[HSE06] zircon-type HfSiO₄: lattice constant a = 6.560 Å, lattice constant c = 5.947 Å, density = 7.024 g/cm³, mean distance to the nearest neighbour = 1.703 Å, shortest distance from Hf to its first shell of neighbours = 2.109 Å, longest distance from Hf to its first shell of neighbours = 2.249 Å [expt.: a = 6.572, c = 5.963 Å (hafnon (zircon type), synthetic), density = 7 g/cm³ (tetragonal, 298 K)]
[r2SCAN] CdK₂GeO₄ (space group I4̄): formation energy = -1.78 eV per atom